CdHg4ZnS6 [Cm], (010) surface, 6.1 Å film by HSE06 → surface energy 0.26 J/m²
TiIr4Al5 [P4/mmm], (110) surface, 4.2 Å film by HSE06 (remark: doubtful: it includes the strain energy of another functional's geometry) → surface energy 2.32 J/m²
Nb4AlSiC2 [P-6m2], (11-20) surface, 6.3 Å film by r2SCAN → surface energy 2.54 J/m²
SrPtH4 [Immm], (001) surface, 14.0 Å film by WC (remark: doubtful: it includes the strain energy of another functional's geometry) → surface energy 0.27 J/m²
Mg2Rh2Al [P4/mbm], (100) surface, 9.4 Å film by HSE06 (remark: doubtful: it includes the strain energy of another functional's geometry) → surface energy 1.91 J/m²
BaCaZn [P4/nmm], (100) surface, 9.6 Å film by PET-OMAD-S (machine-learned potential) → surface energy 0.51 J/m²
HfTa5Mo6 [Immm], (001) surface, 6.8 Å film by PBEsol → surface energy 3.03 J/m²
MgSc2Au4In [R-3m], (11-20) surface, 11.7 Å film by r2SCAN → surface energy 1.09 J/m²
Fe4Pt5 [I4/mmm], (110) surface, 22.7 Å film by PBEsol → surface energy 2.60 J/m²
ScPdIn2 [C2/m], (110) surface, 6.7 Å film by r²SCAN+D3(BJ) (remark: doubtful: it includes the strain energy of another functional's geometry) → surface energy 1.34 J/m²
SrCaGe [P-62m], (10-10) surface, 13.9 Å film by PET-MAD-S 1.6 (machine-learned potential) → surface energy 0.74 J/m²
TiNiGe2 [P4/nmm], (100) surface, 5.5 Å film by MACE-MPA-0 (machine-learned potential) → surface energy 1.54 J/m²
RuB [Immm], (010) surface, 7.4 Å film by HSE06 (remark: doubtful: it includes the strain energy of another functional's geometry) → surface energy 3.48 J/m²
ScAuZnAl [F-43m], (110) surface, 9.1 Å film by PET-MAD-S 1.6 (machine-learned potential) → surface energy 1.06 J/m²
Mo4AlS8 [I-4m2], (001) surface, 14.5 Å film by SevenNet-l3i5 (machine-learned potential) → surface energy 0.44 J/m²
YNi2CuGa4 [R-3m], (11-20) surface, 10.1 Å film by vdW-DF2 (remark: doubtful: it includes the strain energy of another functional's geometry) → surface energy 0.64 J/m²